Simulation summary

When Ba4Ca2HfO8 [I4/mmm] is calculated with DFT-PBEsol (remark: doubtful: the cell and its end members may not have kept one structure), the mixing energy relative to Ba6HfO8 and Ca6HfO8 in the Fm-3m structure is 109.9 meV atom⁻¹.

When tetragonal Ba2Ca4HfO8 [No. 139] is calculated with MACE-MPA-0 (machine-learned potential) (remark: doubtful: the cell and its end members may not have kept one structure), the mixing energy relative to Ba6HfO8 and Ca6HfO8 in the Fm-3m structure is 144.5 meV atom⁻¹.